HSE06 on r2SCAN geometries predicts that an O atom (bonded to 1 In and 2 Ga; 3.60 Å from the defect) at an O vacancy (charge 0; the missing O was bonded to 1 In, 1 Ga and 1 Zn; nearest metals In at 1.6 Å, Ga at 1.7 Å, Zn at 1.8 Å, In at 3.7 Å and Zn at 4.0 Å) in low-density amorphous structure of InGaZnO4 at 4.75 grams per cubic centimetre (remark: such values missed their lab check; a learned potential made the glass) has a quadrupole coupling C_Q of ¹⁷O of 4.13 MHz.